{"compound": "amorphous-phase InGaZnO4", "system": "Ga atom (bonded to 4 O; 3.25 Å from the defect) at interstitial H (charge -1; as H on metal; nearest metals Ga at 1.6 Å, Zn at 1.8 Å, Ga at 2.9 Å, In at 3.0 Å and Ga at 3.2 Å)", "method": "r2SCAN meta-GGA", "remark": "not checked against measurements; a learned potential made the glass; usually not the lowest form at this charge; without the cell's charged background, about 0.2 eV higher per unit of positive charge; with the core hole its sign may differ", "Ga 1s BE shift (initial state only) vs. mean Ga BE of the defect-free film [eV]": 0.02, "initial-state gallium 1s core-electron binding energy minus that of the same atom without the defect [eV]": -0.12}
{"compound": "organosilicate glass (SiCOH) with one methyl group to each Si (modelled as Si22C22O33H66)", "system": "reaction Si-O + NH3 → Si-NH2 + H-O of one molecule with one Si-O bond, at one 1.65 Å bond picked for a low transition state and for a low product, with the attacked Si bonded to 3 O and 1 C, and the leaving O to 2 Si at an angle of 128° to the bond", "method": "r2SCAN+rVV10", "remark": "this method missed its lab check on reaction energies; the glass is a bond-switching model", "Gibbs free energy of reaction at 25 °C with each gas at 1 bar [eV]": 0.42, "Gibbs free energy of reaction at 400 °C with each gas at 1 bar [eV]": 1.03, "Gibbs free energy of reaction at 900 °C with each gas at 1 bar [eV]": 1.78}
{"compound": "interstitial oxygen in amorphous indium gallium zinc oxide (In:Ga:Zn = 1:1:4)", "system": "at a site where it rests at charge 0 as a peroxide ion, with O bonded to Zn at 1.94 Å, Zn at 1.94 Å, In at 2.54 Å, and O bonded to In at 2.12 Å, Zn at 2.21 Å", "method": "HSE06 hybrid DFT", "remark": "a learned potential made the glass; not checked against measurements, and a related check on crystals missed; a single hole may be bound too weakly; one site in one model; a lower form of another sort isn't counted", "transition level ε(0/-) measured down from the CBM [eV]": 0.47, "transition level ε(-/2-) measured down from the CBM [eV]": 1.49, "acceptor ionization energy (0/-) [eV]": 1.86, "transition level ε(-/2-) measured from the VBM [eV]": 0.84}
{"compound": "surface-hydroxylated m-ZrO2(-111) (4.5 OH_br/nm²)", "system": "C atom (in C6H18HfN3; bonded to 3 H and N; one of 6 alike) of the adsorbed product of the step O-H* + Hf(NMe2)4 → O-Hf(NMe2)3* + HNMe2, adsorbate coverage of 0.75 per nm²", "method": "PBEsol ΔSCF on r2SCAN+rVV10 geometries", "remark": "its lab check passed, but had no case like this; the product may have lower forms", "binding energy E_b of the carbon 1s level with respect to the vacuum level of the surface without adsorbates (calibrated to one measured line) [eV]": 290.03}
{"compound": "amorphous In-Ga-Zn oxide (In:Ga:Zn = 5:1:3)", "system": "O atom (bonded to 4 In; 3.02 Å from the defect) at interstitial H (charge +1; as a hydroxyl; nearest metals Zn at 2.3 Å, In at 2.6 Å, In at 2.7 Å, In at 2.7 Å and Zn at 3.0 Å)", "method": "HSE06 on r2SCAN geometries", "remark": "such values missed their lab check; a learned potential made the glass", "¹⁷O C_Q [MHz]": 2.02}
{"compound": "EtCOOH adsorbed on bare α-Al2O3(0001)", "system": "coverage 0.73 per nm², intact", "method": "r2SCAN+rVV10", "remark": "at best metastable, as a reacted form is lower in r2SCAN+rVV10", "net Bader charge of the adsorbate [e]": 0.00, "change in vacuum level on adsorption [eV]": -0.85}
{"compound": "gaseous Ge(allyl)2", "system": "name: bis(allyl)germanium", "method": "ωB97X-D3(BJ)", "q_Hirshfeld(Ge) [e]": 0.16, "least positive Hirshfeld charge on one allyl ligand [e]": -0.14, "most positive Hirshfeld charge on one allyl ligand [e]": -0.02}
{"compound": "amorphous HfO2 surface at a coverage of 6.7 OH per nm²", "system": "C atom (bonded to 3 H and Al; C-Al 1.96 Å) of intact adsorbed AlMe3, adsorbate coverage of 0.84 per nm²", "method": "r2SCAN ΔSCF on r2SCAN+rVV10 geometries", "remark": "its lab check passed, but had no case like this; one small patch, and a learned potential made the glass; a bond of the surface opens", "binding energy E_b of the carbon 1s level with respect to the vacuum level of the surface without adsorbates (calibrated to one measured line) [eV]": 287.74}
{"compound": "(101) surface of α-cristobalite SiO2 with 4.9 Q³ silanols/nm²", "system": "band of the rock of CH3 bonded to N (mixed with the antisymmetric deformation of CH3 bonded to N; the 2nd highest in wavenumber of 5 such; one mode per cell) at the reacting site after the step O-H* + SiMe2(NMe2)2 → O-SiMe(NMe2)2* + CH4, 1.6 nm² supercell", "method": "DFT (PBEsol)", "remark": "not checked against measurements; the product may have lower forms; rough, from few k-points", "integrated IR absorption intensity per cell, summed over both in-plane polarisations [km/mol]": 48}
{"compound": "4H-SiC", "space_group": "P63mc", "system": "F on C's site, 4H polytype, charge 0, spin 1/2, on the quasi-cubic site of C, about Cs symmetry, nucleus: Si with 3 C at 1.83 to 1.85 Å, with the most spin", "method": "DD-PBE0 on HSE06 geometries", "integrated spin magnetization in the atom's Voronoi volume [electrons]": 0.353}
{"compound": "2×1-reconstructed Si(100) with each dimer atom terminated by one H", "system": "reaction Si-H* + Hf(MeCp)2Me(OMe) → Si-Hf(MeCp)2(OMe)* + CH4 (ligand exchange on a hydrogen-ended surface), surface cell area 1.18 nm²", "method": "HSE06-D3(BJ)//r2SCAN+rVV10", "remark": "not checked against measurements; includes a rearrangement after desorption", "energy needed to release the adsorbed product into the gas phase [eV]": -0.46}
{"compound": "non-bridging O bonded to one Hf near the a-HfO2/1L WS2 interface", "system": "1.4 Å into the amorphous HfO2 from interface 1, total charge 0, reaction: O-H + H′2 → O-H′ + HH′", "method": "r2SCAN+rVV10 + transition-state theory with a kT/h prefactor", "remark": "one path at one site in one model; more than one step, with one saddle converged; not checked against measurements", "decadic logarithm of the forward rate constant in 1/s, corrected for zero-point energy, at 125 °C": -7.6, "decadic logarithm of the forward rate constant in 1/s, corrected for zero-point energy, at 400 °C": 1.0, "log10 of the ZPE-corrected reverse rate constant in s⁻¹ at 125 °C": -6.9, "log10 of the ZPE-corrected reverse rate constant in s⁻¹ at 400 °C": 1.4}